We ran MS-B86bl on RuCuAl3 (I4mm, No. 107) and found that its DOS within ~0.4 eV of E_F is 0.281 states/eV per atom.
When K3ZrNb2O9 (P-3m1) is calculated with DFT-PBEsol, the DOS within ~0.4 eV of E_F is 0.390 states/eV per atom.
When a neutral Se vacancy (V_Se) (site 5 of 6) in Hf4SSe6Te (P3m1, No. 156) (36-atom host supercell) is calculated with r²SCAN+D3(BJ), the DOS within ~0.4 eV of E_F is 0.318 states/eV per atom.
We ran DFT-r2SCAN on a neutral Cu interstitial in Ge5Si9C2 (Pmm2) (32-atom cell) and found that its DOS within ~0.4 eV of E_F is 0.112 states/eV per atom.
We ran DFT-HSE06 on Sc4ZrPd5 (P4/mmm, No. 123) and found that its DOS within ~0.4 eV of E_F is 0.585 states/eV per atom.
We ran SOGGA on an O-for-C substitution (O_C) in Y2MnAuC (P4/mmm, No. 123) (sublattice concentration 1/6) and found that its DOS within ~0.4 eV of E_F is 0.658 states/eV per atom, its net μ_spin per cell is 0.001 μB and its largest atomic spin magnetic moment is 2.951 μB.
We ran DFT (LDA) on Cd substituting for Mg in MgY4Ga3 (P4/mmm) (1 in 4) and found that its DOS within ~0.4 eV of E_F is 0.591 states/eV per atom.
When a Zn-for-Ni substitution (Zn_Ni) in TiNiGe (P-62m, No. 189) (16.7% Zn substitution) is calculated with DFT-r2SCAN (remark: doubtful: the average over energy may be far from the value at the Fermi level itself, and can even change the other way), the DOS within ~0.4 eV of E_F is 0.629 states/eV per atom.
We ran DFT-PBEsol on Ir3TeS (R3, No. 146) and found that its DOS within ~0.4 eV of E_F is 0.718 states/eV per atom and its E_mix (ref. Ir3Te2 and Ir3S2, both R32) is 22.25 meV/atom.
When La6As2P3S (C2/m, No. 12) is calculated with DFT-r2SCAN, the DOS within ~0.4 eV of E_F is 0.220 states/eV per atom.
When Be substituting for Ir in IrGe4 (P3121) (1 in 6) is calculated with DFT-r2SCAN, the DOS within ~0.4 eV of E_F is 0.262 states/eV per atom.
When Mo3Pd13 (Amm2) is calculated with r²SCAN+rVV10+SOC, the DOS within ~0.4 eV of E_F is 0.852 states/eV per atom.
We ran DFT-r2SCAN on Ni5Al2Ge (C2/m, No. 12) and found that its DOS within ~0.4 eV of E_F is 0.548 states/eV per atom.
When FeN2 (Pnnm) is calculated with rMS-RPBEl, the DOS within ~0.4 eV of E_F is 0.660 states/eV per atom.
When PdIn3 (Cmcm) is calculated with AM05, the DOS within ~0.4 eV of E_F is 0.352 states/eV per atom.
We ran DFT-PBEsol on a Ge-for-Si substitution (Ge_Si) in Nb4AlSiC2 (P-6m2, No. 187) (sublattice concentration 1/4) and found that its DOS within ~0.4 eV of E_F is 0.392 states/eV per atom.
When NbWMo2Si2Ge6 (Imm2, No. 44) is calculated with DFT (LDA), the DOS within ~0.4 eV of E_F is 0.293 states/eV per atom and the E_mix (ref. WMoSiGe3 and NbMoSiGe3, both Amm2) is -0.986 meV/atom.
When a neutral Mo vacancy (site 1 of 4) in TiNbMo6 (Amm2) (32-atom cell) is calculated with DFT-PBEsol, the DOS within ~0.4 eV of E_F is 0.754 states/eV per atom.
When a Ni-for-Pt substitution (Ni_Pt) (site 5 of 5) in WPt12Cu3 (P4/mmm, No. 123) (8.33% Ni substitution) is calculated with DFT-r2SCAN, the DOS within ~0.4 eV of E_F is 0.786 states/eV per atom, the spin polarization near E_F is -7.92 %, the net μ_spin per cell is 1.534 μB and the largest atomic spin magnetic moment is 0.891 μB.
When a Ge-for-B substitution (Ge_B) (site 1 of 4) in Al3B4N6As (R3m, No. 160) (6.25% Ge substitution) is calculated with r²SCAN+SOC, the DOS within ~0.4 eV of E_F is 0.057 states/eV per atom.
When an Ag-for-Mo substitution (Ag_Mo) in Cr3Si-type Mo3Al (sublattice concentration 1/24) is calculated with DFT-HSE06, the DOS within ~0.4 eV of E_F is 0.420 states/eV per atom.
When a Pb-for-Bi substitution (Pb_Bi) (9-fold site) in Ba10Bi4O3 (I4/mmm, No. 139) (sublattice concentration 1/8) is calculated with optB88-vdW, the DOS within ~0.4 eV of E_F is 0.410 states/eV per atom.
We ran r²SCAN+SOC on Li substituting for Cu in YScAgCu (P4mm) (1 in 8) and found that its DOS within ~0.4 eV of E_F is 0.740 states/eV per atom.
We ran DFT-PBEsol on Hf2TaGe6 (C222, No. 21) and found that its DOS within ~0.4 eV of E_F is 0.294 states/eV per atom.
We ran DFT (LDA) on a neutral Se vacancy (V_Se) (site 4 of 7) in Sn2Pt3S3Se7 (P3m1, No. 156) (45-atom host supercell) and found that its DOS within ~0.4 eV of E_F is 0.198 states/eV per atom.
We ran DFT-PBEsol on Mg2ScPd2 (P-3m1, No. 164) and found that its DOS within ~0.4 eV of E_F is 0.549 states/eV per atom.
When Pd3B (Pnma, No. 62) is calculated with vdW-DF2, the DOS within ~0.4 eV of E_F is 0.379 states/eV per atom.
When Rh4CuZn3 (I4/mmm, No. 139) is calculated with DFT-PBEsol, the DOS within ~0.4 eV of E_F is 1.102 states/eV per atom.
When BaRu2Ge2 (Fddd, No. 70) is calculated with DFT-HSE06, the DOS within ~0.4 eV of E_F is 0.200 states/eV per atom.
We ran DFT (LDA) on neutral Cu on the Y site (Cu_Y) in MgYCu4 (F-43m, No. 216) (24-atom host supercell) and found that its DOS within ~0.4 eV of E_F is 0.466 states/eV per atom.
We ran HSE12s on Sc3RuCoGa4 (P3) and found that its DOS within ~0.4 eV of E_F is 0.390 states/eV per atom.
When a Pb-for-Zr substitution (Pb_Zr) (site 1 of 4) in HfZr4MoN6 (P3m1, No. 156) (sublattice concentration 1/16) is calculated with DFT-PBEsol, the DOS within ~0.4 eV of E_F is 0.371 states/eV per atom.